Crystal, Symmetry, System, Method, Remark, Result
gaseous Si(O)HBr, -, name: bromohydridooxosilicon, ωB97X-D3(BJ), -, Si partial atomic charge (Hirshfeld) 0.51 e; O partial atomic charge (Hirshfeld) -0.45 e; H partial atomic charge (Hirshfeld) -0.03 e; Br partial atomic charge (Hirshfeld) -0.03 e
0.5 ML O(3-fold hollow)/Mo(110)-(2×1), -, "O atom (bonded to H and C, and to 2 Mo of the surface) of intact adsorbed EtOH, at a coverage of 0.89/nm²", PBEsol ΔSCF on r2SCAN+rVV10 geometries, not checked against measurements, "core-level O 1s binding-energy shift (relative to O bonded to H and C in gaseous EtOH, after adding the adsorbate-free surface's work function) 0.20 eV"
CaAuIn, "Pnma, #62", r2SCAN-optimized geometry with lattice parameters b < a < c, HSE, -, vF (Fermi-surface average) 7.53 ×10⁵ m/s
β-Si3N4(0001) with 6.0 NH2 and 6.0 NH per nm², -, "O atom (in C3H9HfO3; bonded to C and Hf; one of 3 alike) of the adsorbed product of the step N-H* + Hf(OMe)4 → N-Hf(OMe)3* + MeOH, coverage 0.67 per nm²", HSE06 ΔSCF on r2SCAN+rVV10 geometries, not checked against measurements; the product may have lower forms, O 1s CLS vs. the central O of C–O–Hf in gaseous Hf(OMe)4 -2.48 eV
gaseous NiCl2(CO), -, -, PBE0-D3(BJ), a ground state's spin is unsure, EBS − ET (broken-symmetry singlet vs triplet) 28.7 kJ mol⁻¹
amorphous HfO2 surface bearing 6.7 OH groups per nm², -, "reaction O-H* + MoO2Cl2 → O-MoOCl2(OH)*, in-plane cell area 1.19 nm², pressure of the gas 10 Pa", transition-state theory on r2SCAN+rVV10, this method missed its lab check on sticking probabilities; a higher saddle may lie on the way; one patch of a glass that a learned potential made; with estimated vibrations, log10 of the attempt frequency for reaction from the adsorbed state in s⁻¹ at 250 °C 13.4; log10(k/s⁻¹) from the adsorbed state at 250 °C 9.3
"SiN:H (Si-rich, amorphous, H content 13 at.%, model Si52N56H16)", -, "reaction Si-Si + H2O → Si-OH + H-Si of one molecule with one Si-Si bond, bond with the minimum transition-state energy among those sampled", rev-vdW-DF2 on r2SCAN+rVV10 geometries, "barely checked against measurements; the glass is a bond-switching model; probably about 0.2 eV too low, to judge by coupled cluster on molecules", barrier height from the molecule's lowest-energy configuration adjacent to the bond 0.96 eV
Ce-doped polar orthorhombic HfO2 (Pca2₁) with Ce on 12.5% of cation sites, -, "(111)-oriented film, ε = +2% (biaxial), one Hf28Ce4O64 special quasirandom structure, monodomain, x1 along the long cell axis, x3 along P referenced to fluorite", r²SCAN, not checked against measurements, C44 82 GPa; C55 54 GPa; C66 98 GPa
gaseous Co(NMe2), -, name: (dimethylamido)cobalt, ωB97X-D3(BJ), a ground state's spin is unsure, Co partial atomic charge (Hirshfeld) 0.23 e; Hirshfeld partial charge of the N(CH3)2 ligand -0.23 e; Hirshfeld ρs(Co) 1.86; Hirshfeld spin density on the NMe2 ligand 0.14
Ru(0001) with one hcp-bound O atom per four top-layer Ru atoms (2×2 periodicity), -, "Si atom (in ClHSi; bonded to H and Cl, and to O and Ru of the surface) of reacted SiH2Cl2 (split into ClHSi (on O and Ru), H (on Ru) and Cl (on Ru)), at a coverage of 0.99/nm²", r2SCAN+rVV10, other products may be lower, Si–H bond length 1.48 Å; Si–Cl bond length 2.22 Å; length of the Si-O bond to the substrate 1.66 Å; length of the Si-Ru bond to the substrate 2.33 Å; height above the topmost non-hydrogen atom of the adsorbate-free surface 0.9 Å
"a-InGaZnO4 (low density, 5.24 g/cc)", -, "Ga atom (bonded to 4 O; 3.56 Å from the defect) at an O vacancy holding one H (charge -1; as H on metal; the missing O was bonded to 1 Ga and 2 Zn; nearest metals Zn at 1.6 Å, Ga at 1.7 Å, Zn at 2.1 Å, Zn at 2.8 Å and Zn at 3.7 Å)", r²SCAN, "such values missed their lab check; a learned potential made the glass; it may ionize in a larger cell; metals trap two of the electrons, and in HSE06 such forms are almost never as stable as charge +1", ⁷¹Ga NMR quadrupolar coupling parameter C_Q -8.1 MHz; quadrupolar asymmetry 0.48
Cl-covered Si(001)-2×1 with rebonded SB steps, -, "reaction H(g) + Cl* → HCl(g) (abstraction by a radical) at a surface Si atom that is rebonded to a step, 4.73 nm² cell", rev-vdW-DF2//r2SCAN+rVV10, r2SCAN+rVV10 missed its lab check on barriers, "barrier height referenced to the adsorbed state 0.13 eV; transition-state energy relative to the separated reactants 0.08 eV; backward barrier from the adsorbed products 0.70 eV; overall activation energy, largest rise from any state to a later one, with desorption included 0.14 eV"